Simulation summary

Formula & Case & Theory & Remark & E$_{seg}$,min (from a bulk Ru substitutional site, negative if bound) [eV] \\
\hline
V at the (10-12)[1-210] symmetric tilt grain boundary in hcp Ru & one solute atom per 0.69 nm² & r2SCAN & this method missed its lab check & -0.42 \\